Calculations on a Cl atom (bonded to 2 Y of the surface) of reacted SiMe3Cl (split into C3H9Si (on O) and Cl (on Y)) on surface-fluorinated bixbyite Y2O3(111) (3.1 F_br/nm²) (coverage 0.52 per nm²) with r2SCAN ΔSCF on r2SCAN+rVV10 geometries (remark: its lab check passed, but had no case like this; other products may be lower) yield a Cl 2p3/2 BE (vs. E_vac of the adsorbate-free surface, one-point calibration to experiment) of 202.93 eV. Calculations on a Zn atom (bonded to 3 O and 1 H; to 4 O without the defect; 1.69 Å from the defect) at an O vacancy holding one H (charge +1; as H on metal; the missing O was bonded to 4 Zn; nearest metals Zn at 1.8 Å, Zn at 2.1 Å, Zn at 2.7 Å, Zn at 2.8 Å and Ga at 3.5 Å) in amorphous mixed oxide of indium, gallium and zinc in the atomic proportions 1:3:6 with r2SCAN meta-GGA (remark: not checked against measurements; a learned potential made the glass; without the cell's charged background, about 0.2 eV higher per unit of positive charge; with the core hole its sign may differ) yield a ΔEB(Zn 1s, initial state) with respect to the pristine-film Zn average of 0.36 eV and a ΔEB(Zn 1s, initial state) with respect to the same site in the defect-free cell of 0.64 eV. With DD-PBE0, we obtain for F_O in amorphous In-Ga oxide (In:Ga = 1:1) (mean over sites) (remark: a learned potential made the glass; not checked against measurements; a lower hop is often missed; one hop doesn't show how mobile it is) a minimum migration barrier for a single F hop in the +1 charge state of 1.26 eV. With r2SCAN with half a core hole, we obtain for an O atom (neighbours Ga at 1.77 Å (which has 4 O), Ga at 1.79 Å (4 O); 2.09 Å from the defect) at an O vacancy (charge +2; the missing O was bonded to 3 Ga; nearest metals Ga at 1.6 Å, Ga at 2.2 Å, Ga at 2.6 Å, Ga at 3.3 Å and Ga at 3.4 Å) in amorphous Ga-Zn oxide (Ga:Zn = 5:1) (remark: such values missed their lab check; a learned potential made the glass; includes a lasting rearrangement of the glass) an oxygen K-edge absorption threshold shift ΔE relative to the same atom in the absence of the defect of -1.02 eV and an O K-edge NEXAFS centroid shift referenced to the same atom without the defect of -0.36 eV. With optB88-vdW//rev-vdW-DF2, we obtain for MoI4(g) + 10/3 SiH3N(CH3)2(g) → MoSi2(s) + 4/3 SiI3N(CH3)2(g) + 2 CH3NCH2(g) + 6 H2(g) (remark: this method missed its lab check, putting depositions too far uphill) a reaction energy without zero-point or thermal corrections of -0.28 eV, a reaction free energy ΔG(T = 200 °C, pi = 1 bar for each gas) of -3.30 eV, a reaction free energy ΔG(T = 300 °C, pi = 1 bar for each gas) of -3.83 eV and a reaction free energy ΔG(T = 400 °C, pi = 1 bar for each gas) of -4.36 eV. Calculations on polar orthorhombic (Pca21) ZrO2 with Si on 3.12% of the cation sites and Ti on 3.12% of the cation sites (stress-free, one quasi-random Zr30SiTiO64 cell, uniform polarization reversal with the polar and spacer layers swapping roles) with DFT-LDA (remark: the same calculation in r2SCAN+rVV10 missed its lab check; the polar phase is strongly distorted; real films switch at far lower fields) yield an ideal coercive field from the steepest point of the switching energy profile, forward of 5.5 MV/cm and an intrinsic switching field from the maximum slope of the energy path, backward of 5.7 MV/cm. Calculations on the surface reaction SiH3CH3* → SiH2CH3* + H* on CsCl-type RuSi (110), Ru/Si-terminated, carrying 13.4 O per nm² beforehand (0.97 nm² cell) with RPBE//rev-vdW-DF2 (remark: the layer has a lower arrangement that the search missed; the surface itself rearranges; counts from the reactant's rearranged layer; the top may be too high, as its layer is in a higher form than the reactant's; may include a further rebuilding of the surface; the barrier may be too low, as DFT didn't follow the whole path) yield a TS energy vs. gas-phase reactant of 2.15 eV. Calculations on the Si(Ge)-S(Ge) complex in diamond-cubic Ge [#227] (at the measured lattice, charge +1, spin 1/2, about Cs symmetry, nucleus: Ge with 4 Ge at 2.44 to 2.45 Å, 6.09 Å from the atom with the most spin) with r2SCAN on HSE06 geometries (remark: the isotropic part lacks core polarization) yield an isotropic ⁷³Ge hyperfine constant of -12.5 MHz and a ⁷³Ge axial hyperfine parameter b (defined by A∥ = a + 2b) of -1.28 MHz. Calculations on the In(Ga)-Al(Ga) complex in alpha-GaN (charge 0, atom: In with 4 N at 2.11 Å, part of the defect) with HSE06 ΔSCF on r2SCAN geometries (remark: such values missed their lab check, which had only other elements) yield an In 3d XPS chemical shift vs. In on the Ga site (q = 0) of 0.02 eV. Calculations on WSe2 (N = 5) in the AbA–CaC–BcB–CaC–AbA stacking order (sites lettered from the bottom, anions in capitals) with rev-vdW-DF2 (remark: not checked against measurements; sensitive to the choice of valence shells) yield an interlayer E_bind (per interface) of 22.47 meV/Å². Calculations on a hydrogen adatom on vanadium (110) with r2SCAN+rVV10 (remark: not checked against measurements; the slab's magnetism may be an artefact) yield an energy of adsorption from the free atom (negative for stable adsorption) of -3.377 eV. Calculations on Hf diffusing along the (10-12)[1-210] STGB of hcp Ru with DFT (PBEsol) (remark: the same calculation in r2SCAN missed its lab check) yield an energy penalty for substitutional occupancy by Hf relative to its most stable state there of 0.00 eV and an E(Hf_Ru + V_Ru pair) − E(most stable Hf state there) of 1.38 eV. Calculations on the elementary step HCOOH* → CHOH* + O* on (CH3)3CN-covered Mo(321) with 3.0 preadsorbed (CH3)3CN per nm² (1.67 nm² cell) with harmonic transition-state theory on rev-vdW-DF2 (remark: this method missed its lab check on clean surfaces' barriers; the layer has a lower arrangement that the search missed; counts from the reactant's rearranged layer; the search may have missed a lower arrangement of the layer; any barrier to entering the layer is left out) yield a log10 γ (reaction probability per gas-phase collision with the surface, no blocking by the layer, 300 °C) of 0.0. With r2SCAN meta-GGA, we obtain for the bound He–vacancy pair, with the vacancy on the Ru site, in tetragonal Ru2Al3 [#139] (He next to 9 Al and 5 Ru) a closest He-Al contact of 2.60 Å, a closest He-Ru contact of 2.73 Å and a d(He–V_Ru) with the vacancy at the nearest ideal Ru site of 0.32 Å. With HSE06 on r2SCAN geometries, we obtain for an O atom (bonded to 2 In and 1 Ga; 3.14 Å from the defect) at interstitial H (charge +1; as a hydroxyl; nearest metals In at 2.5 Å, In at 2.6 Å, In at 2.8 Å, Ga at 2.8 Å and In at 3.1 Å) in amorphous indium-gallium oxide (2:1 In:Ga) (remark: such values missed their lab check; a learned potential made the glass) a C_Q(¹⁷O) of 4.15 MHz. With HSE06 hybrid DFT, we obtain for the point defect Si(i) in diamond cubic Si [#227] (net spin 0 μB at charge 0 and 1 μB at charge -1) a (−1/0) CTL above the VBM of 1.11 eV and a (−1/0) CTL below the CBM of 0.03 eV. Calculations on the band of the antisymmetric Si-O stretch of O bonded to Ga and Si (mixed with the Ga-O stretch of O bonded to Ga and Si; one mode per cell) at the reacting site after the step O-H* + O-SiH2(NEt2)* → (O)2SiH2* + HNEt2 (earlier: SiH2(NEt2)2 binds at O-H and loses NEt2 as HNEt2) on amorphous InGaZnO4 with 6.9 OH per nm² (1.2 nm² cell) with DFT (PBEsol) (remark: one small patch, and a learned potential made the glass; the product may have lower forms) yield an average length of the stretching bonds of 1.641 Å. Calculations on the reaction AlCl3(g) → AlCl2* + Cl* (dissociative adsorption; AlCl2 goes to the Al adatom and Cl to the Al rest atom) at an adatom and the nearest rest atom (bare Al and bare Al) on Al-adatom-stabilized clean AlN(0001)-(2×2) surface (1.00 nm² cell) with HSE06-D3(BJ)//r2SCAN+rVV10 (remark: r2SCAN+rVV10 missed its lab check on barriers; a barrierless path may exist; a lower path may exist; one fragment hasn't reached its own site; other bonds change too; the saddle may be that of another motion) yield an activation energy of the reverse reaction of 0.87 eV. Calculations on [Zr(C2H3O2)(OH)(H2O)5]²⁺(aq) (dodecahedral, singlet, ligand bound by 2 carboxyl O; ligand, in any protonation state: acetate) with ωB97M-V/SMD//B3LYP-D4 with no outer waters yield a HOMO eigenvalue of -11.310 eV, a lowest unoccupied molecular orbital (LUMO) energy (state may be diffuse) of 0.389 eV, a Gibbs energy of solvation in a continuum solvent of -898.5 kJ/mol and a μ (center-of-mass origin) of 6.64 D. Calculations on Au on Si's site in 4H-SiC [P63mc] (4H polytype, charge -1, spin 1, on the hexagonal site of Si, about Cs symmetry, nucleus: Si with 4 C at 1.81 to 1.90 Å, 3.06 Å from the atom with the most spin, mean of 3 alike) with DD-PBE0 on HSE06 geometries (remark: the ground state is unsure; the isotropic part lacks core polarization) yield an isotropic hyperfine interaction with the ²⁹Si nucleus of -7.24 MHz and an axial component b of the ²⁹Si hyperfine tensor (A∥ = a + 2b) of -0.67 MHz. With r2SCAN meta-GGA, we obtain for an In atom (with a share of the trapped electrons; neighbours O at 2.08, 2.17, 2.29 and 2.38 Å; nearest metal Ga at 2.71 Å; 4.93 Å from the defect) at interstitial H (charge -1; as a hydroxyl; nearest metals Ga at 2.4 Å, Ga at 2.5 Å, In at 3.1 Å, Ga at 3.3 Å and Ga at 3.3 Å) in amorphous mixed oxide of indium, gallium and zinc in the atomic proportions 1:2:1 (remark: a learned potential made the glass; metals trap two of the electrons, and in HSE06 such forms are almost never as stable as charge +1; includes a lasting rearrangement of the glass) an excess s-electron population in the atomic sphere over that of the same atom in the absence of the defect of 0.12. With PBE0-D3(BJ)/SMD//B3LYP-D4, we obtain for the aqueous cleavage of the Si-O bond of Si(OH)3-OSi(OH)2F (a cluster model of SiO2) by acid hydrolysis with H3O⁺ (3 further explicit waters, etchant at 1 mol/L, associative path) (remark: this method missed its lab check; probably too high, as the hydronium must stay beside the bond) a Gibbs energy change ΔG for forming the prereaction complex from the separated reactants at 25 °C of 25.2 kJ/mol, a ΔG‡(TS1) vs. separated reactants (Si–O formation + H transfer, 25 °C) of 65.2 kJ/mol, a ΔG of the first intermediate (adduct) vs. separated reactants at 25 °C of 59.3 kJ/mol, a ΔG(TS2, 2 H transfers) vs. separated reactants at 25 °C of 86.7 kJ/mol, a free energy of intermediate 2 (an adduct) with respect to the isolated reactants at 25 °C of 87.5 kJ/mol and a Gibbs free energy of the product complex relative to the separated reactants at 25 °C of 43.5 kJ/mol. Calculations on an N atom (in C2H6N; bonded to 2 C, and to 2 Pt of the surface) of the adsorbed product of the step Hf(NMe2)4 → Hf(NMe2)3* + NMe2* on clean (111) surface of platinum (coverage 0.94 per nm²) with PBEsol ΔSCF on r2SCAN+rVV10 geometries (remark: not checked against measurements; the program warned about the relaxation's electronic state; the product may have lower forms) yield a work-function-corrected N 1s BE shift (adsorbate-free surface Φ added) relative to N bonded to 2 C and Hf in gas-phase TDMAHf of 1.53 eV. Calculations on the N(O)-Mg(Zr) complex in baddeleyite (ZrO2) (charge 0, spin 1/2, on the O site with 3 Zr at a mean 2.09 Å, about C1 symmetry, nucleus: N with 1 O at 1.37 Å, 2 Zr at 2.24 to 2.26 Å and 1 Mg at 2.39 Å, part of the defect and with the most spin) with HSE06 hybrid DFT yield a principal component of A(¹⁴N) with the smallest absolute value of -5.34 MHz, a principal component of A(¹⁴N) with the second-largest magnitude of -8.25 MHz, a ¹⁴N hyperfine A-tensor eigenvalue with the largest absolute value of 102 MHz and a core spin-polarisation contribution to the ¹⁴N Fermi contact term of -36.3 MHz.